Simulation summary

Crystal & Case & Functional & Remark & Segregation energy from a substitutional site in bulk CuAl2 (negative if bound) [eV] \\
\hline
Cu on an Al site at the Σ5 (310)[001] symmetric tilt grain boundary of θ-phase CuAl2 & substituting for Al 2.2 Å from the boundary plane, one antisite atom per 0.91 nm² & DFT (r2SCAN) & not checked against measurements & -0.12 \\